Crystal  Space group  Case  Functional  Remark  Result
Al2O3(1-102) (α phase, hydroxylated, terminal OH: 4.1 nm⁻², bridging OH: 4.1 nm⁻²)  -  surface Al atom (bonded to 5 O, and to S of the adsorbate; 1.5 Å below the adsorbate-free surface's top heavy atom) beside reacted EtSH (split into C2H5S (on Al) and H (on O)), adsorbed at an areal density of 0.82/nm²  r2SCAN on r2SCAN+rVV10 geometries  other products may be lower  ground-state q_Bader(Al) 2.48 e; QTAIM charge of Al in the presence of the core hole, including the hole's charge 2.77 e
amorphous phase of In-Ga-Zn-O with 1:1:2 cation stoichiometry  -  O atom (bonded to 3 Zn; to 1 In and 3 Zn without the defect; 3.08 Å from the defect) at an O vacancy with one H 3.4 Å away (charge -1; as H on metal; the missing O was bonded to 1 Ga and 3 Zn; the metals nearest to the vacant site are Zn at 1.5 Å, Ga at 1.6 Å, Zn at 2.8 Å, Zn at 3.3 Å and Zn at 3.4 Å)  LAK on r2SCAN geometries  such values missed their lab check; a learned potential made the glass; metals trap two of the electrons, and in HSE06 such forms are almost never as stable as charge +1  ¹⁷O NMR quadrupolar coupling parameter C_Q 4.31 MHz
Si vacancy near the interface of a SiO2 layer on 4H-SiC(11-20)  -  3-C, 1-O bonded site in 4H-SiC, 0.7 Å from interface 2  TASK  one site in one model; the defect moves or rebonds away from this site; includes a wider rearrangement of the stack; its rebonding leaves an atom further out short of a bond; a broken-symmetry spin state; the same calculation in HSE06 missed its lab check  U_eff (q = 0) -0.95 eV; U_eff (q = -1) 1.03 eV
LiF(100)  -  reaction Li(NH2)* → Li vacancy + Li(NH2)(g) at a top Li atom (originally bonded to 5 F), 1.18 nm² cell  r2SCAN+rVV10  not checked against measurements  ΔE_des of the etch product 3.51 eV
ligand redistribution TaH2(CH3O)3(g) + BH3(g) → TaH3(CH3O)2(g) + BH2OCH3(g)  -  -  ωB97X-D3(BJ)  -  reaction entropy change ΔS at 298 K and a pressure of 1 bar 20.7 J/(mol K); change in zero-point energy on reaction 4.7 kJ mol⁻¹
the reaction Rh(hfac)(CO)2* → Rh(CF3C(O)CC(CF3)O)(CO)2* + H* on Rh(111) precovered with 15.9 Zn per nm²  -  1.57 nm² cell, hfac: hexafluoroacetylacetonate  RPBE//rev-vdW-DF2  the barrier may be too high, as the path starts above the reactants' lowest state; the reactant is unbound in this method, so this means little  forward activation barrier from the adsorbed reactant 2.81 eV
otherwise clean Ge(001)-2×1 at ε∥ = −1.5%  -  reaction GeH3* → GeH2* + H* (decomposition of an adsorbed fragment; the group's H moves to a surface Ge atom that is three or more bonds from its site) at the two atoms of one dimer (Ge-GeH3 and Ge-H), surface cell area 2.48 nm²  rev-vdW-DF2//r2SCAN+rVV10  not checked against measurements  ΔE_rxn 0.51 eV; ΔEr to the product at the lowest-energy site found -0.28 eV
amorphous Ga-Zn oxide (Ga:Zn = 1:5)  -  Ga atom (bonded to 5 O at 1.85 to 2.21 Å), defect-free, quenched sample 6  LAK on r2SCAN geometries  such values missed their lab check; a learned potential made the glass  nuclear quadrupole coupling constant C_Q of ⁷¹Ga 15.6 MHz
diamond cubic Si  Fd-3m  S on Si's site next to Te on Si's site, in its lowest form at each charge  r2SCAN meta-GGA  -  relaxation volume of the defect with charge +2, electron chemical potential at the VBM 13.8 Å³; relaxation volume for q = +2, EF at the CBM 8.1 Å³; gradient of formation energy against tensile biaxial strain, (001) plane, charge +2, p-type limit (EF at VBM) -105 meV/%; strain derivative of the defect formation energy for uniaxial stress along [110] (tensile strain positive), charge state +2, EF at the VBM, minimum over defect orientations -100 meV/%; maximum strain derivative of the defect formation energy over orientations, uniaxial tension along [110], charge state +2, Fermi level at the VBM 1 meV/%
In-Ga-O in the amorphous phase (In:Ga at. ratio 1:5)  -  O atom (bonded to 3 Ga; 2.95 Å from the defect) at an O vacancy holding two H (charge 0; as two H on metals; the missing O was bonded to 3 Ga; nearest metals Ga at 1.9 Å, Ga at 2.0 Å, Ga at 2.1 Å, Ga at 3.7 Å and Ga at 3.9 Å)  HSE06 on r2SCAN geometries  such values missed their lab check; a learned potential made the glass  ¹⁷O NMR quadrupolar coupling parameter C_Q 7.00 MHz
In-Ga-O in the amorphous phase (In:Ga at. ratio 2:1)  -  Ga atom (bonded to 4 O at 1.82 to 1.94 Å) (the higher in coupling of 2 such), pristine, quenched model 5  r2SCAN with semicore states  such values missed their lab check; a learned potential made the glass  nuclear quadrupole coupling constant C_Q of ⁷¹Ga 29.0 MHz
RuO2  P42/mnm  diffusion of interstitial F, at the energy maximum along the 3D migration pathway, 3 Ru and 4 O around F, host O pushed off regular sites  r2SCAN meta-GGA  run without spin, though r2SCAN would give the crystal moments; rough, from a coarse k-mesh  Ω_rel 3.7 Å³